FeCoNi3 (Cmcm) | r2SCAN | principal EFG component Vzz at the Fe site: 1.38 ×10²¹ V/m² | Fe quadrupolar asymmetry parameter ηQ: 0.67 | principal EFG component Vzz at the Co site: -1.55 ×10²¹ V/m² | Co quadrupolar asymmetry parameter ηQ: 0.58 | magnitude of the Co quadrupole coupling constant: 15.8 MHz | highest NQR transition frequency for Co: 3.26 MHz
CaRaI4 (P2/c, No. 13) | r²SCAN+rVV10 | principal EFG component Vzz at the Ra site: -8.02 ×10²¹ V/m² | Ra quadrupolar asymmetry parameter ηQ: 0.47 | principal EFG component Vzz at the Ca site: 0.96 ×10²¹ V/m² | Ca quadrupolar asymmetry parameter ηQ: 0.88 | magnitude of the Ca quadrupole coupling constant: 0.947 MHz | highest NQR transition frequency for Ca: 0.186 MHz
AlAgMg5 (C2/c, No. 15) | r2SCAN | principal EFG component Vzz at the Ag site: -6.71 ×10²¹ V/m² | Ag quadrupolar asymmetry parameter ηQ: 0.24 | principal EFG component Vzz at the Al site: 1.50 ×10²¹ V/m² | Al quadrupolar asymmetry parameter ηQ: 0.22 | magnitude of the Al quadrupole coupling constant: 5.30 MHz | highest NQR transition frequency for Al: 1.58 MHz
Co2(SeO3)F2 (Pnma) | r²SCAN+U | principal EFG component Vzz at the Co site: 9.21 ×10²¹ V/m² | Co quadrupolar asymmetry parameter ηQ: 0.67 | magnitude of the Co quadrupole coupling constant: 93.5 MHz | highest NQR transition frequency for Co: 19.1 MHz | principal EFG component Vzz at the Se site: -37.0 ×10²¹ V/m² | Se quadrupolar asymmetry parameter ηQ: 0.01
CrPSe2S2 (C2/m, No. 12) | r²SCAN+rVV10 | principal EFG component Vzz at the Cr site: -2.87 ×10²¹ V/m² | Cr quadrupolar asymmetry parameter ηQ: 0.17 | magnitude of the Cr quadrupole coupling constant: 10.4 MHz | highest NQR transition frequency for Cr: 5.23 MHz | principal EFG component Vzz at the P site: 2.11 ×10²¹ V/m² | P quadrupolar asymmetry parameter ηQ: 0.77
TlSb (C2/m) | r²SCAN+rVV10 | principal EFG component Vzz at the Tl site: -5.81 ×10²¹ V/m² | Tl quadrupolar asymmetry parameter ηQ: 0.49 | principal EFG component Vzz at the Sb site: -19.0 ×10²¹ V/m² | Sb quadrupolar asymmetry parameter ηQ: 0.36 | magnitude of the Sb quadrupole coupling constant: 249 MHz | highest NQR transition frequency for Sb: 73.0 MHz
Sn4CuPd3Ca2 (P-4m2, No. 115) | r2SCAN | principal EFG component Vzz at the Ca site: 0.78 ×10²¹ V/m² | Ca quadrupolar asymmetry parameter ηQ: 0.26 | magnitude of the Ca quadrupole coupling constant: 0.766 MHz | highest NQR transition frequency for Ca: 0.163 MHz | principal EFG component Vzz at the Cu site: 0.68 ×10²¹ V/m² | Cu quadrupolar asymmetry parameter ηQ: 0.00
TcLi2Na2O4 (C2/m, No. 12) | r2SCAN | principal EFG component Vzz at the Na site: 1.94 ×10²¹ V/m² | Na quadrupolar asymmetry parameter ηQ: 0.35 | magnitude of the Na quadrupole coupling constant: 4.89 MHz | highest NQR transition frequency for Na: 2.49 MHz | principal EFG component Vzz at the Li site: 0.122 ×10²¹ V/m² | Li quadrupolar asymmetry parameter ηQ: 0.24